Relaxed structures from a DFT study of the reaction Hf-O + NH3 → Hf-NH2 + H-O of one molecule with one Hf-O bond in amorphous HfAl2O5

They can include metastable forms, forms that only their symmetry keeps from distorting, and reference structures, such as a clean host or a free molecule. Many lattices were held, and may come from another functional. Learned potentials proposed many of the starting structures, and made any amorphous part.

A cell of the film with the gas or its products, at a minimum along the reaction's path (28 Al, 3 H, 14 Hf, 1 N and 70 O atoms), relaxed in r2SCAN+rVV10:
116
Lattice="10.7325 -0.2375 -0.228 -0.2311 10.6139 0.0199 -0.227 0.023 10.953" pbc="T T T"
O 9.592 0.145 -0.079
Al 9.006 7.232 0
O 5.115 5.031 0.07
Hf 3.902 6.504 0.099
Hf 8.839 2.083 0.295
Al 5.658 3.44 0.38
O 10.473 8.499 0.353
O 5.58 9.873 0.432
N 1.661 6.797 0.625
Hf 0.201 5.128 0.722
Al 6.202 8.267 0.74
Al 4.619 0.385 1.031
O 0.311 2.726 1.068
O 7.262 3.382 1.171
O 7.902 8.237 1.204
O 2.769 10.159 1.161
O 4.796 2.142 1.269
H 2.32 5.583 1.339
O 9.396 5.987 1.361
H 1.415 7.419 1.404
O 3.09 4.994 1.491
O 4.947 7.396 1.619
Hf 9.519 9.757 1.654
Al 8.002 4.923 1.772
O 8.687 1.034 2.056
O 0.752 0.27 2.284
Al 1.093 1.981 2.484
O 0.898 4.839 2.647
O 6.976 6.049 2.656
O 4.782 0.197 2.91
O 8.916 3.804 2.893
O 2.731 1.762 3.092
Al 4.595 2.194 3.183
Al 8.041 2.237 3.164
Hf 2.358 10.21 3.157
Al 2.821 4.909 3.298
Al 5.309 6.672 3.303
Al 7.86 7.531 3.315
O 4.479 4.064 3.413
O 9.148 8.78 3.401
O 6.389 2.164 3.644
Al 10.546 3.936 3.627
O 1.322 8.588 3.611
O 3.513 6.521 3.695
O 6.24 8.298 3.66
O 0.143 2.443 3.863
Al 5.208 9.642 4.121
O 3.592 9.121 4.515
O 8.525 1.497 4.73
O 8.753 6.711 4.669
O 2.014 4.163 4.784
Al 2.604 7.617 4.817
Al 10.226 1.161 4.875
Al 5.419 4.169 4.935
O 1.081 6.627 4.936
O 5.756 5.955 4.996
O 0.284 10.581 5.049
O 4.567 2.284 5.132
Hf -0.227 8.288 5.061
O 10.07 4.27 5.274
O 5.884 10.3 5.634
O 7.053 3.792 5.655
Hf 6.682 1.695 5.768
Hf 8.462 5.28 6.089
Al 0.76 5.401 6.117
Hf 2.921 3.077 6.194
O 3.417 7.013 6.421
O 1.474 8.737 6.434
O 4.424 4.407 6.481
O 9.617 8.905 6.497
Al 5.032 6.282 6.631
O -0.137 1.801 6.783
O 10.389 6.288 6.774
O 2.433 1.341 7.052
Al 5.69 9.339 7.109
Hf 0.612 10.507 7.133
O 6.122 7.677 7.173
O 1.584 4.41 7.27
O 8.082 1.176 7.381
O 5.614 2.149 7.465
Al 9.405 2.33 7.604
O 8.894 3.981 7.787
O 8.136 6.302 7.853
O 4.16 9.235 7.899
Hf 9.786 7.68 8.139
Hf 2.601 8.024 8.052
Al 5.116 3.799 8.201
O 5.663 5.492 8.175
O 3.37 3.18 8.573
O 2.016 10.143 8.601
O 6.251 10.179 8.582
O 10.271 9.876 8.671
Al 2.967 1.252 8.798
Al 2.254 4.574 8.851
Al 6.64 6.898 8.856
Al 5.974 1.395 9.037
Hf 8.559 -0.142 9.053
O 2.945 6.15 9.096
O 9.86 1.874 9.237
Al 8.611 5.061 9.237
O 0.881 8.016 9.163
O 8.188 8.382 9.366
O 4.418 0.691 9.693
O 5.796 3.077 9.672
Al 4.682 9.467 9.656
O 9.906 6.201 9.812
O 5.501 7.79 10.006
O 7.343 1.211 10.098
O 1.113 4.163 10.099
O 1.766 1.268 10.162
O 3.114 8.593 10.175
Al 0.597 2.499 10.336
O 7.463 6.054 10.278
Hf 1.229 9.665 10.441
O 9.088 3.957 10.584
H 1.056 7.2 10.699

A cell of the film after the reaction (28 Al, 3 H, 14 Hf, 1 N and 70 O atoms), relaxed in r2SCAN+rVV10:
116
Lattice="10.7325 -0.2375 -0.228 -0.2311 10.6139 0.0199 -0.227 0.023 10.953" pbc="T T T"
Hf 3.952 6.642 -0.066
O 9.498 0.126 -0.045
Al 9.059 7.268 0.035
Hf 8.826 2.108 0.348
O 4.508 4.851 0.412
O 5.618 9.917 0.385
Al 5.529 3.446 0.468
O -0.179 8.77 0.604
N 1.898 6.626 0.667
Al 6.257 8.318 0.717
Hf 0.289 5.126 0.787
Al 4.654 0.345 1.098
O 0.198 2.73 1.074
O 7.162 3.402 1.153
O 7.939 8.257 1.208
O 2.814 10.148 1.164
O 4.697 2.111 1.336
H 3.224 3.23 1.444
O 9.434 6.042 1.372
H 1.751 7.186 1.519
O 4.99 7.403 1.531
Al 8.014 4.946 1.605
Hf 9.628 9.827 1.702
O 2.403 3.568 1.854
O 8.668 1.034 2.094
O 0.85 0.398 2.229
Al 1.306 2.143 2.465
O 6.979 6.021 2.581
O 0.818 5.084 2.742
O 8.894 3.805 2.78
O 4.855 0.156 2.923
Al 8.031 2.267 3.167
Al 5.308 6.65 3.211
Al 7.895 7.501 3.227
Hf 2.386 10.184 3.156
Al 4.604 2.124 3.312
Al 2.712 4.777 3.261
O 2.789 1.594 3.436
O 4.442 4.016 3.409
O 9.178 8.761 3.366
O 3.438 6.424 3.45
Al 10.463 3.992 3.577
O 6.274 8.271 3.593
O 1.299 8.605 3.623
O 6.397 2.137 3.666
O 0.218 2.533 3.812
Al 5.263 9.594 4.119
O 3.646 9.003 4.425
O 8.577 1.632 4.745
O 8.726 6.719 4.665
Al 2.614 7.529 4.664
Al 10.281 1.278 4.846
O 2.006 4.21 4.833
Al 5.394 4.2 4.933
O 5.643 5.995 4.931
O 1.072 6.671 4.966
Hf -0.249 8.311 5.083
O 0.185 10.607 5.06
O 4.648 2.334 5.225
O 10.05 4.293 5.245
O 7.053 3.869 5.627
O 5.901 10.326 5.62
Hf 6.737 1.739 5.791
Hf 8.488 5.308 6.107
Al 0.776 5.388 6.085
Hf 2.916 3.09 6.208
O 3.389 7.046 6.343
O 4.417 4.457 6.498
O 1.401 8.805 6.467
O 9.572 8.899 6.533
Al 5.006 6.322 6.61
O -0.099 1.888 6.776
O 10.397 6.282 6.788
O 2.433 1.342 7.028
O 6.143 7.695 7.142
Al 5.717 9.364 7.095
Hf 0.552 10.558 7.137
O 1.554 4.407 7.276
O 8.142 1.153 7.35
O 5.741 2.272 7.511
Al 9.421 2.348 7.622
O 8.887 3.989 7.825
O 8.154 6.306 7.898
O 4.168 9.252 7.856
Hf 2.573 8.086 7.977
Al 5.098 3.864 8.196
O 5.63 5.561 8.214
Hf 9.816 7.684 8.165
O 3.348 3.192 8.525
O 1.992 10.178 8.587
O 6.25 10.204 8.585
O 10.262 9.887 8.699
Al 2.936 1.275 8.783
Al 2.232 4.591 8.848
Al 6.685 6.942 8.845
O 2.959 6.175 9.011
Hf 8.541 -0.116 9.063
Al 5.939 1.503 9.081
O 0.915 8.02 9.205
O 9.853 1.875 9.257
Al 8.631 5.073 9.287
O 8.188 8.375 9.384
O 4.409 0.729 9.636
Al 4.694 9.53 9.608
O 5.643 3.182 9.747
O 9.926 6.22 9.855
O 7.356 1.335 10.034
O 5.505 7.815 9.98
O 1.099 4.168 10.098
O 3.133 8.652 10.139
O 1.764 1.3 10.179
O 7.433 6.049 10.334
Al 0.57 2.514 10.373
Hf 1.233 9.695 10.441
O 9.048 4.013 10.68
H 1.227 7.152 10.831

A cell of the film with the gas or its products, at a minimum along the reaction's path (28 Al, 3 H, 14 Hf, 1 N and 70 O atoms), relaxed in r2SCAN+rVV10:
116
Lattice="10.7023 0.4296 -0.0878 0.433 10.5513 0.0569 -0.091 0.0595 11.0292" pbc="T T T"
O 6.911 6.668 0.043
O 2.146 4.555 0.344
Al 9.555 4.581 0.33
O 5.324 4.394 0.425
Al 3.792 5.529 0.424
O 0.264 1.087 0.609
O 5.541 1.741 0.719
O 10.019 6.225 0.721
O 4.358 7.342 0.654
O 7.977 4.006 0.838
Al 3.93 0.995 1.18
Al 5.991 7.633 1.197
O 9.747 9.646 1.173
O 6.801 9.243 1.254
O 2.642 2.191 1.355
O 0.182 3.487 1.574
O 1.127 7.157 1.668
O 2.901 9.741 1.675
Al 8.345 9.208 2.141
Al 10.627 2.233 2.217
O 3.635 5.165 2.204
Hf 0.967 9.116 2.2
Al 7.401 3.11 2.264
Hf 2.092 3.861 2.436
O 8.489 7.483 2.468
O 8.91 2.216 2.59
Hf 10.412 6.684 2.733
O 5.955 6.92 2.809
O 4.202 0.611 2.855
O 6.763 4.572 3.087
Al 5.022 4.942 3.219
O 0.189 0.224 3.321
Al 7.573 6.197 3.268
O 6.625 1.917 3.363
Al 3.553 9.779 3.402
O 1.145 2.463 3.609
O 8.438 10.088 3.62
O 2.265 8.533 3.737
O 1.216 5.231 3.807
O 9.152 5.397 3.768
O 10.553 8.387 3.904
Al 5.033 1.646 4.009
Al 8.193 1.351 4.054
O 4.417 3.362 4.068
O 4.772 8.916 4.292
Al 1.11 1.052 4.613
Al 5.539 7.407 4.64
O 4.663 5.88 4.681
O 2.579 0.162 4.876
O 7.238 6.671 4.963
Al 9.463 9.493 5.004
O 8.527 2.824 5.142
Al 1.55 8.154 5.259
O 8.846 0.567 5.519
O 5.133 0.713 5.503
Al 1.21 4.98 5.545
Hf 8.549 4.684 5.602
Al 4.466 9.766 5.908
O 2.442 3.77 5.955
Hf 4.464 4.373 6.041
O 0.465 1.42 6.242
O 1.165 6.654 6.228
O 0.328 9.074 6.177
O 10.611 4.56 6.26
O 8.614 8.6 6.327
O 6.624 4.591 6.437
O 5.751 8.213 6.368
Al 7.412 7.285 6.617
O 2.854 8.732 6.574
Al 8.938 1.757 6.808
Al 1.603 2.648 7.024
O 3.627 5.818 7.078
O 8.959 6.262 7.084
Al 5.539 1.135 7.212
O 5.018 2.86 7.225
O 7.227 1.579 7.366
O 2.6 1.272 7.508
Hf 10.193 7.96 7.459
O 8.695 3.478 7.577
Hf 1.533 10.314 7.585
Al 6.82 3.328 7.723
O 4.965 10.195 7.701
Hf 2.573 7.139 8.045
O 6.743 7.039 8.239
Al 5.637 8.533 8.208
O 10.001 0.865 8.296
Hf 10.024 4.771 8.382
O 1.021 8.488 8.496
O 1.196 3.339 8.57
O 0.498 6.034 8.746
Al 3.55 0.843 9.028
H 3.185 5.022 9.05
O 4.095 8.116 8.969
H 4.782 4.805 9.143
O 5.362 1.313 9.17
H 4.299 6.315 9.254
O 6.368 3.789 9.383
O 9.365 8.198 9.421
O 2.473 10.424 9.444
N 4.015 5.363 9.536
O 6.788 9.06 9.516
Al 7.763 7.341 9.66
O 8.496 5.53 9.753
O 3.359 2.449 9.948
O 10.167 3.683 10.094
O 2.301 6.996 10.22
Al 5.096 2.89 10.36
Hf 10.256 10.958 10.401
O 7.998 0.961 10.558
Hf 1.445 2.852 10.649
Al 6.864 4.944 10.687
Hf 0.357 7.095 10.656
Hf 6.671 10.678 10.669
Hf 3.07 8.877 10.787
O 4.5 10.416 10.886
O 0.977 9.051 11.03

A cell of the film with the gas or its products, at a minimum along the reaction's path (28 Al, 3 H, 14 Hf, 1 N and 70 O atoms), relaxed in r2SCAN+rVV10:
116
Lattice="10.7023 0.4296 -0.0878 0.433 10.5513 0.0569 -0.091 0.0595 11.0292" pbc="T T T"
O 6.921 6.783 0.014
O 4.663 10.461 0.045
O 1.963 4.557 0.341
Al 9.408 4.586 0.349
Al 3.63 5.772 0.522
O 0.234 1.015 0.558
O 9.979 6.206 0.738
O 5.621 2.115 0.797
O 7.771 4.083 0.753
O 4.375 7.468 0.839
Al 4.024 1.224 1.213
O 9.79 9.527 1.185
Al 6.048 7.684 1.256
O 6.856 9.292 1.273
O 2.584 2.212 1.391
O 10.764 3.853 1.493
O 1.183 7.011 1.73
O 2.853 9.693 1.745
Al 7.162 2.968 2.064
Al 10.502 2.157 2.184
O 3.621 5.043 2.161
Al 8.382 9.15 2.173
Hf 0.985 8.993 2.266
O 8.761 2.147 2.443
Hf 1.952 3.844 2.424
O 8.438 7.407 2.456
Hf 10.355 6.64 2.757
O 4.196 0.666 2.853
O 6.627 4.516 2.949
O 5.979 6.968 2.853
O 0.102 0.17 3.291
Al 4.929 4.857 3.278
Al 7.514 6.1 3.252
O 6.577 1.886 3.414
Al 3.564 9.797 3.417
O 1.043 2.426 3.613
O 8.434 10.044 3.638
O 9.103 5.304 3.723
O 10.489 8.356 3.809
O 2.285 8.478 3.808
O 1.184 5.182 3.863
Al 8.174 1.32 4.012
Al 4.997 1.65 4.08
O 4.399 3.353 4.183
O 4.785 8.924 4.307
Al 1.027 0.987 4.593
Al 5.575 7.411 4.641
O 4.621 5.899 4.654
O 2.539 0.171 4.846
O 7.255 6.615 4.981
Al 9.555 9.453 4.982
O 8.618 2.773 5.087
Al 1.848 8.139 5.43
O 8.913 0.521 5.478
O 5.138 0.691 5.537
Hf 8.647 4.618 5.59
Al 1.307 4.978 5.593
Al 4.572 9.73 5.946
Hf 4.626 4.464 6.132
O 2.562 3.885 6.198
O 0.473 8.997 6.171
O 0.432 1.345 6.26
O 10.74 4.471 6.278
O 1.427 6.603 6.323
O 8.792 8.557 6.344
O 6.745 4.506 6.405
O 5.893 8.312 6.359
Al 7.535 7.316 6.592
O 3.057 8.768 6.63
Al 9.025 1.677 6.784
Al 1.513 2.639 6.992
O 9.09 6.221 7.046
O 4.289 6.099 7.147
Al 5.59 1.123 7.219
O 5.089 2.842 7.237
O 7.291 1.511 7.371
O 2.601 1.292 7.488
Hf 10.368 7.917 7.511
O 8.773 3.395 7.551
Hf 1.628 10.26 7.62
Al 6.908 3.267 7.721
O 5.026 10.222 7.767
H 2.897 4.209 8.148
Hf 2.893 7.003 8.203
O 6.915 7.14 8.232
Al 5.738 8.553 8.232
O 10.05 0.683 8.316
Hf 10.003 4.735 8.424
O 1.276 8.362 8.51
O 1.045 3.113 8.616
N 3.045 4.918 8.854
O 0.494 5.953 8.857
Al 3.559 0.911 9.002
O 4.252 8.149 9.127
O 5.358 1.375 9.236
H 4.023 4.894 9.151
O 6.443 3.781 9.338
O 9.521 8.269 9.481
O 6.914 9.159 9.522
O 2.56 10.44 9.486
H 2.474 4.68 9.659
O 8.484 5.595 9.73
Al 7.877 7.44 9.69
O 3.311 2.421 10.025
O 10.056 3.684 10.146
Al 5.046 3.021 10.226
O 2.512 6.884 10.383
Hf 10.236 10.761 10.411
Al 6.769 5.094 10.518
O 8.037 0.926 10.633
Hf 1.3 2.732 10.691
Hf 0.479 6.944 10.724
Hf 6.687 10.707 10.695
O 4.906 4.818 10.877
Hf 3.15 8.956 10.871
O 1.055 8.931 11.063

A cell of the film after the reaction (28 Al, 3 H, 14 Hf, 1 N and 70 O atoms), relaxed in r2SCAN+rVV10:
116
Lattice="10.7023 0.4296 -0.0878 0.433 10.5513 0.0569 -0.091 0.0595 11.0292" pbc="T T T"
O 6.983 6.727 -0.014
O 1.033 8.943 0.044
O 5.208 4.595 0.138
Al 3.596 5.531 0.194
O 1.899 4.562 0.34
Al 9.472 4.55 0.335
O 4.491 7.463 0.504
O 0.245 1.058 0.608
O 7.862 4.01 0.746
O 9.952 6.2 0.727
O 5.667 2.014 0.78
Al 4.024 1.246 1.182
Al 6.079 7.653 1.183
O 9.708 9.628 1.21
O 6.821 9.288 1.264
O 2.596 2.248 1.418
O 10.77 3.874 1.507
O 1.085 7.09 1.723
O 2.808 9.667 1.763
O 3.556 5.164 2.034
Al 7.167 2.961 2.064
Al 10.505 2.208 2.234
Al 8.328 9.178 2.201
Hf 0.886 9.038 2.301
Hf 1.986 3.899 2.43
O 8.38 7.421 2.424
O 8.758 2.142 2.478
Hf 10.312 6.653 2.74
O 4.173 0.652 2.818
O 5.901 6.925 2.772
O 6.616 4.517 2.906
Al 4.907 4.966 3.111
Al 7.481 6.092 3.211
O 0.105 0.215 3.333
O 6.55 1.913 3.432
Al 3.523 9.813 3.424
O 1.037 2.476 3.636
O 9.072 5.311 3.704
O 8.363 10.065 3.676
O 1.155 5.232 3.845
O 10.408 8.393 3.778
O 2.225 8.511 3.828
Al 8.144 1.34 4.035
Al 4.944 1.676 4.038
O 4.311 3.395 4.029
O 4.75 8.929 4.29
Al 1.037 1.044 4.622
O 4.61 5.903 4.58
Al 5.543 7.415 4.604
O 2.543 0.203 4.848
O 7.23 6.654 4.916
Al 9.522 9.478 4.986
O 8.595 2.788 5.104
O 8.938 0.551 5.484
O 5.082 0.73 5.524
Al 1.848 8.144 5.457
Hf 8.63 4.637 5.575
Al 1.267 4.965 5.566
Al 4.532 9.754 5.93
Hf 4.559 4.45 6.023
O 2.53 3.857 6.118
O 0.447 8.994 6.165
O 0.488 1.385 6.302
O 10.692 4.506 6.269
O 1.376 6.599 6.315
O 5.865 8.286 6.318
O 8.746 8.585 6.335
O 6.713 4.558 6.369
Al 7.523 7.302 6.543
O 3.034 8.804 6.647
Al 8.997 1.71 6.794
Al 1.629 2.631 7.048
O 4.038 6.04 7.022
O 9.078 6.247 7.027
Al 5.546 1.153 7.215
O 5.064 2.88 7.192
O 7.257 1.546 7.336
Hf 10.334 7.938 7.481
O 2.647 1.263 7.557
O 8.753 3.428 7.553
Hf 1.622 10.253 7.627
Al 6.872 3.311 7.677
O 5.042 10.187 7.756
Al 5.785 8.56 8.148
Hf 2.707 6.822 8.221
O 6.901 7.115 8.183
O 10.049 0.731 8.334
Hf 10.037 4.74 8.393
O 1.235 8.369 8.499
O 1.166 3.229 8.624
H 4.296 4.858 8.829
O 0.591 5.966 8.803
Al 3.577 0.86 9.087
H 2.768 4.345 9.07
O 4.312 7.989 9.065
O 5.36 1.373 9.207
O 6.42 3.814 9.3
N 3.424 5.096 9.298
O 9.486 8.214 9.429
O 6.877 9.115 9.517
O 2.561 10.371 9.484
Al 7.875 7.376 9.637
O 8.531 5.56 9.69
H 4.626 7.551 9.919
O 3.34 2.386 10.093
O 10.091 3.648 10.102
Al 5.085 3.02 10.251
O 2.396 7.015 10.436
Hf 10.216 10.886 10.44
O 7.985 0.982 10.584
Al 6.829 5.018 10.57
Hf 1.338 2.783 10.705
Hf 0.408 6.999 10.721
Hf 6.675 10.693 10.686
Hf 3.031 8.99 10.949
O 4.528 10.526 11.027

A cell of the film with the gas or its products, at a minimum along the reaction's path (28 Al, 3 H, 14 Hf, 1 N and 70 O atoms), relaxed in r2SCAN+rVV10:
116
Lattice="10.7325 -0.2375 -0.228 -0.2311 10.6139 0.0199 -0.227 0.023 10.953" pbc="T T T"
O 9.273 -0.007 -0.101
Al 9.074 7.177 -0.009
Hf 3.785 6.564 0.07
Hf 8.786 2.054 0.323
O 4.495 4.787 0.411
O 10.496 8.463 0.354
O 5.638 9.825 0.429
Al 5.505 3.395 0.58
O 1.942 6.486 0.713
Al 6.247 8.191 0.698
H 2.574 3.272 0.837
Hf 0.501 5.182 0.75
O 0.076 2.263 0.962
Al 4.689 0.253 1.207
O 7.194 3.37 1.199
O 7.932 8.151 1.228
O 9.49 5.995 1.323
O 2.852 10 1.268
O 4.715 2.031 1.394
N 2.012 3.594 1.632
O 4.999 7.31 1.563
Hf 9.477 9.77 1.635
Al 8.127 4.874 1.653
O 8.471 0.968 2.044
H 2.76 4.023 2.178
O 0.756 0.162 2.258
Al 1.23 1.978 2.368
O 7.04 5.975 2.551
O 8.96 3.745 2.837
O 0.679 5.26 2.911
O 5.037 0.19 2.989
Al 7.955 2.269 3.124
H 0.585 6.196 3.162
Al 5.429 6.618 3.242
Al 7.916 7.485 3.177
Hf 2.237 10.041 3.195
O 2.739 1.444 3.296
Al 4.502 2.087 3.298
O 9.131 8.807 3.406
O 4.28 4.028 3.465
O 6.284 8.223 3.644
O 0.083 2.303 3.697
O 6.329 2.533 3.729
O 3.727 6.583 3.807
O 1.266 8.318 3.798
Al -0.162 4.026 3.904
Al 5.259 9.564 4.164
Al 2.979 5.062 4.335
O 3.584 9.165 4.52
O 8.469 1.454 4.649
O 8.792 6.676 4.565
Al 10.19 1.061 4.76
O 1.829 3.729 4.779
Al 5.541 4.02 4.794
Hf 10.383 8.074 4.905
O 6.05 5.822 4.969
Al 2.677 7.669 4.955
O 0.257 10.465 5.035
O 1.678 6.171 5.138
O 4.577 2.17 5.238
O 10.003 4.243 5.27
O 5.924 10.228 5.678
Hf 6.712 1.646 5.841
O 7.057 3.708 5.825
O 4.144 4.608 5.998
Hf 8.355 5.277 6.036
Hf 2.9 2.941 6.244
Al 0.651 5.32 6.232
O 3.647 7.19 6.448
O 1.473 8.65 6.441
Al 5.117 6.222 6.522
O 9.562 8.941 6.549
O 10.38 6.418 6.575
O -0.11 1.738 6.651
O 2.432 1.236 7.136
Al 5.731 9.266 7.144
Hf 0.6 10.461 7.149
O 8.14 1.123 7.244
O 6.21 7.612 7.167
O 1.5 4.306 7.313
Al 9.458 2.295 7.505
O 5.68 2.215 7.559
O 9.005 3.957 7.768
O 8.19 6.218 7.846
O 4.203 9.239 7.939
O 5.655 5.374 8.057
Hf 2.658 7.997 8.063
Hf 9.836 7.624 8.19
Al 5.135 3.745 8.381
O 3.401 3.201 8.466
O 2 10.034 8.626
O 6.29 10.156 8.611
O 10.307 9.746 8.718
Al 6.712 6.84 8.824
Al 2.946 1.097 8.858
Al 2.244 4.532 8.855
Hf 8.586 -0.158 8.962
O 3.007 6.094 9.031
Al 5.933 1.396 9.111
O 9.941 1.689 9.069
O 0.942 7.896 9.18
Al 8.713 4.96 9.272
O 8.206 8.282 9.353
O 4.429 0.63 9.694
Al 4.736 9.439 9.671
O 7.489 1.454 9.786
O 9.963 6.155 9.791
O 5.609 3.039 9.879
O 1.08 4.034 10.048
O 5.546 7.73 9.965
O 1.789 1.177 10.22
O 3.159 8.553 10.191
Al 0.539 2.37 10.312
O 7.469 5.933 10.26
Hf 1.238 9.492 10.497
O 9.166 3.92 10.677

A cell of the film after the reaction (28 Al, 3 H, 14 Hf, 1 N and 70 O atoms), relaxed in r2SCAN+rVV10:
116
Lattice="10.7325 -0.2375 -0.228 -0.2311 10.6139 0.0199 -0.227 0.023 10.953" pbc="T T T"
O 9.291 0.007 -0.107
Al 9.065 7.162 -0.013
Hf 3.781 6.563 0.073
Hf 8.786 2.063 0.321
O 4.5 4.788 0.41
O 10.488 8.454 0.354
O 5.635 9.824 0.436
Al 5.51 3.397 0.583
Hf 0.497 5.166 0.744
O 1.936 6.476 0.707
Al 6.243 8.188 0.698
H 2.583 3.273 0.833
O 0.077 2.285 0.958
Al 4.69 0.25 1.225
O 7.203 3.385 1.203
O 7.928 8.147 1.23
O 9.48 5.972 1.313
O 2.852 9.996 1.288
O 4.72 2.031 1.395
N 2.021 3.593 1.629
O 4.997 7.307 1.566
Hf 9.467 9.764 1.626
Al 8.123 4.875 1.706
O 8.468 0.969 2.039
O 0.745 0.165 2.237
H 2.769 4.02 2.177
Al 1.233 1.979 2.358
O 7.036 5.985 2.569
O 8.965 3.74 2.862
O 0.678 5.255 2.906
O 5.063 0.205 2.999
Al 7.959 2.261 3.13
H 0.584 6.192 3.155
Al 5.422 6.623 3.249
Al 7.905 7.501 3.193
Hf 2.204 10.04 3.207
O 2.738 1.441 3.294
Al 4.505 2.086 3.299
O 9.124 8.819 3.413
O 4.278 4.027 3.465
O 0.083 2.295 3.688
O 6.334 2.541 3.731
O 6.274 8.228 3.654
O 3.72 6.584 3.808
O 1.254 8.302 3.795
Al -0.14 4.018 3.917
Al 5.249 9.571 4.171
Al 2.977 5.061 4.336
O 3.571 9.17 4.512
O 8.47 1.438 4.649
O 8.789 6.681 4.567
Al 10.194 1.047 4.747
O 1.819 3.727 4.773
Al 5.537 4.019 4.796
Hf 10.38 8.071 4.907
O 6.043 5.822 4.972
Al 2.673 7.667 4.955
O 0.283 10.462 5.02
O 1.678 6.168 5.142
O 4.576 2.175 5.24
O 10.008 4.246 5.275
O 5.914 10.231 5.686
Hf 6.712 1.645 5.842
O 7.054 3.708 5.827
O 4.132 4.611 5.993
Hf 8.353 5.273 6.033
Hf 2.894 2.941 6.242
Al 0.65 5.327 6.24
O 3.646 7.195 6.447
O 1.475 8.651 6.44
Al 5.112 6.223 6.523
O 9.566 8.953 6.545
O -0.106 1.733 6.634
O 10.382 6.428 6.573
O 2.434 1.238 7.142
Hf 0.606 10.46 7.148
O 8.143 1.122 7.24
O 6.206 7.614 7.167
Al 5.729 9.269 7.152
O 1.503 4.307 7.313
Al 9.465 2.294 7.49
O 5.686 2.214 7.562
O 9.007 3.957 7.753
O 8.19 6.222 7.835
O 4.203 9.24 7.947
O 5.653 5.372 8.053
Hf 2.658 7.999 8.067
Hf 9.836 7.628 8.193
Al 5.141 3.742 8.384
O 3.407 3.202 8.463
O 1.999 10.035 8.63
O 6.292 10.158 8.616
O 10.311 9.74 8.719
Al 6.71 6.844 8.819
Al 2.946 1.097 8.865
Al 2.252 4.534 8.853
Hf 8.591 -0.153 8.956
O 9.959 1.681 9.045
O 3.011 6.097 9.031
Al 5.937 1.394 9.114
O 0.944 7.896 9.182
Al 8.712 4.96 9.259
O 8.204 8.286 9.349
O 4.431 0.632 9.694
Al 4.733 9.442 9.678
O 7.498 1.456 9.781
O 9.961 6.155 9.783
O 5.616 3.038 9.883
O 1.091 4.031 10.044
O 5.543 7.732 9.966
O 1.789 1.174 10.229
O 7.468 5.936 10.243
O 3.156 8.556 10.199
Al 0.538 2.37 10.304
Hf 1.236 9.492 10.502
O 9.18 3.905 10.636

A cell of the film after the reaction (28 Al, 3 H, 14 Hf, 1 N and 70 O atoms), relaxed in r2SCAN+rVV10:
116
Lattice="10.7023 0.4296 -0.0878 0.433 10.5513 0.0569 -0.091 0.0595 11.0292" pbc="T T T"
H 1.036 0.899 0.23
O 4.688 10.477 0.182
O 1.95 4.809 0.394
Al 9.456 4.448 0.519
Al 3.624 5.809 0.476
O 10.012 6.093 0.714
O 5.613 2.2 0.782
O 7.746 4.159 0.75
O 4.344 7.497 0.815
O 9.745 9.034 0.912
O 2.719 2.376 1.123
O 10.425 0.734 1.16
Al 4.061 1.276 1.241
Al 6.02 7.664 1.262
O 6.807 9.275 1.278
O 0.131 3.204 1.468
O 1.161 7.11 1.681
O 2.775 9.774 1.706
Al 7.094 3.012 2.037
Al 8.385 9.085 2.045
O 3.637 5.05 2.164
Hf 0.868 9.126 2.215
Al 10.441 2.06 2.328
Hf 1.977 3.82 2.372
O 8.338 7.369 2.434
O 8.723 2.335 2.511
Hf 10.327 6.7 2.683
O 5.86 6.84 2.842
O 4.034 0.766 2.89
O 6.591 4.487 3.014
Al 7.48 6.058 3.226
O 6.519 1.846 3.307
Al 4.902 4.943 3.352
Al 3.514 9.793 3.362
O 8.576 10.128 3.4
O 1.17 2.313 3.518
O -0.009 0.116 3.639
O 1.119 5.164 3.728
O 9.093 5.314 3.678
O 10.47 8.381 3.732
O 2.253 8.529 3.74
Al 8.115 1.354 3.961
Al 4.974 1.695 4.042
O 4.39 3.377 4.206
O 4.784 8.918 4.19
Al 5.528 7.397 4.622
Al 1.093 0.994 4.658
O 4.556 5.908 4.841
Al 9.634 9.573 4.836
O 7.207 6.592 4.946
O 3.008 10.67 5.019
O 8.53 2.784 5.084
O 5.247 0.62 5.384
Al 1.847 8.15 5.353
O 8.687 0.517 5.465
Hf 8.548 4.635 5.535
Al 1.222 5.03 5.471
Al 4.565 9.723 5.838
O 2.441 3.87 5.981
O 0.505 9.09 6.064
O 0.327 1.429 6.219
Hf 4.488 4.347 6.224
O 10.641 4.544 6.161
O 1.348 6.64 6.212
O 8.826 8.59 6.164
O 5.84 8.308 6.284
O 6.644 4.492 6.429
Al 7.553 7.397 6.494
O 3.111 8.64 6.575
Al 9.048 1.683 6.724
Al 1.371 2.792 6.917
Al 5.75 1.051 7.011
O 9.044 6.295 6.959
O 5.065 2.676 7.176
O 2.445 1.438 7.413
O 7.351 1.522 7.424
Hf 10.349 8.02 7.425
O 8.778 3.448 7.508
Hf 1.608 10.293 7.513
O 5.066 10.3 7.622
Al 6.923 3.26 7.718
O 3.848 5.52 7.66
O 6.948 7.276 8.138
O 10.019 0.612 8.156
Hf 2.865 7.102 8.198
Al 5.756 8.637 8.179
Hf 9.874 4.938 8.332
O 1.254 8.441 8.402
O 1.007 3.456 8.494
Al 3.656 1.077 8.681
O 0.472 6.063 8.804
O 4.329 8.118 9.055
O 2.909 10.321 9.21
O 5.361 1.378 9.287
O 6.495 3.805 9.317
O 9.506 8.379 9.378
O 6.891 9.243 9.491
O 8.431 5.733 9.609
Al 7.854 7.548 9.64
H 1.344 0.799 9.7
O 3.394 2.675 9.654
H 10.167 2.778 10.033
O 9.877 3.74 10.055
Al 5.079 3.118 10.173
N 0.657 1.256 10.32
O 2.509 6.918 10.258
Hf 1.628 3.173 10.388
Hf 10.179 10.653 10.356
Al 6.789 5.171 10.462
O 8.036 0.935 10.667
Hf 0.44 7.023 10.741
Hf 6.66 10.751 10.72
O 4.903 4.874 10.825
Hf 3.208 9.025 10.839
O 1.132 8.988 10.925
O 6.81 6.911 10.996
